Calculated properties

Formula & Symmetry & Case & Method & Remark & Result \\
\hline
TiZnMg2 & P4/mmm & - & TM & - & average DOS within approximately ±0.2 eV of the Fermi level 0.817 states/eV per atom; mean Fermi velocity ⟨vF⟩ 3.300 10⁵ m/s \\
Co2Pt7 & P-31m & - & PET-OMat-S (machine-learned potential) & without LO-TO splitting & maximum zone-center phonon frequency (no LO-TO splitting) 202 cm-1 \\
X2-yttrium monosilicate & - & +0.5% (010) biaxial strain & DFT-PBEsol & doubtful & directionally averaged hole effective mass (harmonic mean) 1.905 m₀ \\
Al2Ti2O7 & C2/m & - & DFT-PBEsol & - & mean atomic volume 11.4 Å3/atom \\